Computed values

O3 Te1 [#167], -4.5% biaxial (11-20) strain at constant perpendicular cell length
functional: MACE-MPA-0 (machine-learned potential)
E_strain: 52.89 meV atom⁻¹
mean in-plane normal stress in the tension-positive convention: -17.08 GPa

rock-salt PbTe [#225], under uniaxial strain of +0.75% in the [110] direction
functional: GFN1-xTB (tight binding)
E_strain: 0.294 meV atom⁻¹
applied uniaxial stress (σ > 0 for tension): 0.431 GPa

GaAl5P5As [Cm], -2% biaxial strain in the (001) plane
functional: GFN1-xTB (tight binding)
E_strain: 7.925 meV atom⁻¹
mean in-plane normal stress in the tension-positive convention: -2.996 GPa

Be1 S2 Zn1 [#160], +1.6% biaxial (0001) strain at constant perpendicular cell length
functional: r2SCAN-L
E_strain: 4.816 meV atom⁻¹
mean in-plane normal stress in the tension-positive convention: 3.087 GPa

cubic antiperovskite Ca3GeO [Pm-3m], +0.75% uniaxial strain along [001]
functional: PET-OMat-S (machine-learned potential)
E_strain: 0.385 meV atom⁻¹
applied uniaxial stress (σ > 0 for tension): 0.794 GPa

S4 Sn1 Ti1 [#164], +2.25% biaxial (0001) strain at constant perpendicular cell length
functional: rev-vdW-DF2
E_strain: 10.15 meV atom⁻¹
mean in-plane normal stress in the tension-positive convention: 3.343 GPa

half-Heusler TiPtGe [F-43m], -0.8% biaxial strain in the (001) plane
functional: AM05
E_strain: 1.142 meV atom⁻¹
mean in-plane normal stress in the tension-positive convention: -1.375 GPa

Ag1 Au1 O4 Sr2 [#12], ε_biax = +0.5% in the (100) plane
functional: PBEsol+D3(BJ)
E_strain: 0.204 meV atom⁻¹
mean in-plane normal stress in the tension-positive convention: 0.676 GPa

Mn1 Pb1 Pd2 [#225], ε_biax = +2.4% in the (001) plane
functional: PBEsol
remark: doubtful
E_strain: 2.151 meV atom⁻¹

Ca1 O6 Sc2 Zr1 [#146], strained +1.2% in shear between [11-20] and [0001]
functional: rigid-ion Morse (force field)
E_strain: 0.504 meV atom⁻¹
shear stress σ_s: 1.066 GPa

MgHg4STe4 [I-4m2], -1.5% biaxial strain in the (001) plane
functional: r2SCAN+D4
E_strain: 1.797 meV atom⁻¹
mean in-plane normal stress in the tension-positive convention: -0.594 GPa

Br3 Cl1 F4 Rb2 Sc2 [#107], ε_biax = -1.5% in the (001) plane
functional: MACE-MPA-0 (machine-learned potential)
E_strain: 4.633 meV atom⁻¹
mean in-plane normal stress in the tension-positive convention: -1.992 GPa